Simulation summary

crystal, space group, case, functional, mean distance to the nearest neighbour [Å], distance between the film's outermost nuclei [Å], shortest distance between two atoms [Å]
Hf4MoPd, P4/mmm, "(110) surface, 9.4 Å film", DFT (r2SCAN), 2.769, 6.981, 2.711
kotulskite (PdTe), No. 194, "(10-10) face, d_slab = 14.4 Å", DFT (r2SCAN), 2.765, 13.05, 2.740
CdHg3Te4, No. 160, "(11-20) face, d_slab = 6.9 Å", DFT (r2SCAN), 2.792, 5.046, 2.778
Sc7Ge2Te2, Imm2, "(010) surface, 20.6 Å film", DFT (r2SCAN), 2.781, 19.41, 2.633